Simulation summary

When Ca₂AsI (space group R3̄m) (temperature: 300, doping: 19) is calculated with a constant relaxation time in r²SCAN with spin-orbit coupling, the thermoelectric power from the band structure alone for 10¹⁹ electrons/cm³ at room temperature is -304 μV/K and the S (p = 10¹⁹ cm⁻³, T = 300 K, constant τ) is 282 μV/K.